According to GGA-PBEsol, NaAgNb6O16 (space group C2) has a Hill-averaged shear modulus GH of 48.31 GPa, a Hill Young's modulus EH of 127.2 GPa, a highest Γ-point phonon frequency of the simulation cell of 877.0 cm^-1, a mixing enthalpy with respect to C2/c AgNb3O8 and C2/c NaNb3O8 of 0.536 meV atom⁻¹, a Hill-averaged Poisson ratio of 0.317 and a longitudinal sound speed in the polycrystalline material of 5.816 km s⁻¹.
At the r²SCAN level, PtNiCu2 (space group I4/mmm) (remark: doubtful) shows a mean Fermi velocity ⟨vF⟩ of 3.232 10⁵ m/s.
According to PET-OMat-S (machine-learned potential), Sc2Ru2Al (space group Immm) (+1.6% biaxial (001) strain at constant perpendicular cell length) has a lowest ω_opt(Γ) (< 0 if imaginary) of 117.4 cm^-1.
According to r²SCAN, Sr4GeTeI2 (space group P2/m) (-1.5% [100] uniaxial strain) has a calculated band-gap energy of 0.4 eV.
At the GGA-PBEsol level, Sn5C3Ge2 (space group I-4m2) shows a DOS within ~0.2 eV of EF of 0.172 states/eV per atom.
At the GGA-PBEsol level, Y6WO12 (space group R-3) shows a formation energy of -3.4 eV/atom. Experiment gives it a formation enthalpy of -6694 kJ/mol.
At the HSE12 level, ZnZr3O (space group Pm-3m) shows a DOS within ~0.4 eV of EF of 0.692 states/eV per atom and a highest Γ-point phonon frequency of the simulation cell of 502.0 cm^-1.
According to r²SCAN, CsKAuP (space group P21/m) has an effective mass of electrons of 0.37 m₀.
At the r²SCAN level, TiNbMn4 (space group F-43m) (remark: doubtful) shows a DOS within ~0.2 eV of EF of 0.521 states/eV per atom, a spin polarisation near the Fermi level of 45.21 % and a largest local magnetic moment (spin contribution) of 1.949 Bohr magnetons.
At the mBJ level, ZnGa2SnN4 (space group I-4) shows a calculated band-gap energy of 1.8 eV.
At the PET-OMAD-S (machine-learned potential) level, CdZn4S3Te2 (space group R3m) ((11-20) plane strained biaxially by -0.75%) (remark: without LO-TO splitting) shows a highest Γ-point phonon frequency of 329 cm^-1.
According to GGA-PBEsol, ScCu2 (space group P6/mmm) (in the unit cell of ScZn2) has a resistivity–mean free path product in the basal plane of 7.984 10⁻¹⁶ Ω m² and a ρ0 × λ (∥ c) of 14.96 10⁻¹⁶ Ω m².
According to GGA-PBEsol, In4PAsSb2 (space group R3m) (at 2 GPa) has a lowest ω_opt(Γ) (< 0 if imaginary) of 24.89 cm^-1.
According to PET-OMAD-S (machine-learned potential), Zr3Nb3C4 (space group C2) has a formation energy of -0.7 eV/atom.
At the PET-MAD-S 1.6+D3(BJ) (machine-learned potential) level, Mg3CdZn2O6 (space group P3m1) shows an atomic volume of 12 Å^3/atom.
At the N12 level, InAlSb2 (space group P3m1) ((0001) plane strained biaxially by -1.5%) shows a strain energy of 4.895 meV atom⁻¹ and an average in-plane stress (σxx + σyy)/2 (tensile > 0) of -1.671 GPa.
At the GGA-PBEsol level, K2CdBr2Cl2 (space group C2/m) shows a direction-averaged optical dielectric constant of 3.113 and a directionally averaged long-wavelength refractive index of 1.764.
According to PBEsol+D3, rock-salt MgSe has an atomic volume of 20 Å^3/atom.
At the GFN1-xTB (tight binding) level, laitakarite (Bi4Se3) (-3% [1-100] uniaxial strain) (remark: without LO-TO splitting) shows a highest Γ-point phonon frequency of 193 cm^-1.
According to r²SCAN, CsKLi2O2 (space group Cm) has an atomic volume of 18 Å^3/atom.
At the TASK level, ScInSe2 (space group P63/mmc) shows a reciprocal of the direction-averaged inverse hole effective mass of 0.243 m₀.
According to GGA-PBEsol, Au2Al2SeS3 (space group Cm) has an elastic-constant Debye temperature TD of 169.7 K.
At the r²SCAN level, MgBeZn2Te4 (space group R3m) (-2.4% biaxial (10-10) strain at constant perpendicular cell length) shows a strain energy of 12.36 meV atom⁻¹ and an average in-plane stress (σxx + σyy)/2 (tensile > 0) of -3.071 GPa.
At the GGA-PBEsol level, K4ZnSb2 (space group R-3m) (+2% biaxial strain in the (10-10) plane) (remark: doubtful) shows a direction-averaged optical dielectric constant of 5.316 and a directionally averaged long-wavelength refractive index of 2.306.